RPBE predicts that an O vacancy near the interface of a-SiO<sub>2</sub> on ML MoS<sub>2</sub> (4.5 Å into the amorphous SiO2 from interface 1, total charge 0, reaction: Si-Si + H2O → Si-OH + H-Si) (remark: one path at one site in one model; may include a change elsewhere in the stack; the products have a lower arrangement; not checked against measurements) has a ΔE<sub>FS</sub> vs. neutral site + H<sub>2</sub>O(g) of -0.45 eV.

HISS predicts that a regular Si-N bond near the interface of Si3N4 on the polar faces of Al0.25Ga0.75N (1.1 Å into the amorphous Si3N4 from interface 2, the N face, (000-1), of Al0.25Ga0.75N against Si3N4, total charge 0, reaction: Si-N + H2O → Si-OH + H-N) (remark: one path at one site in one model; the bonds that change differ from those named; an end point may not be fully relaxed; may include a change elsewhere in the stack; the path dips below its end; not checked against measurements) has a ΔE<sub>FS</sub> vs. neutral site + H<sub>2</sub>O(g) of -0.50 eV.